DFT results

a-InGaZnO<sub>4</sub> obtained at a quenching rate of 3 K ps⁻¹, O atom (bonded to 1 In, 1 Ga and 1 Zn; 2.49 Å from the defect) at an O vacancy holding two H (charge +2; as one H on metal and a hydroxyl; the missing O was bonded to 2 In and 1 Zn; nearest metals In at 2.1 Å, Zn at 2.1 Å, In at 2.2 Å, Ga at 2.9 Å and Zn at 3.4 Å)
functional: r2SCAN
remark: such values missed their lab check; a learned potential made the glass
quadrupole coupling C_Q of ¹⁷O: 5.01 MHz
field-gradient asymmetry η: 0.23